First-principles data

r²SCAN run on (101)-oriented beta-O2Pb surface (P4_2/mnm, no. 136), outermost layer Pb, subsurface O and, on the other side, outermost layer O, subsurface O finished: γ_avg = 0.48 J/m2, mean tensile surface stress τ (in-plane average) = -0.7 N/m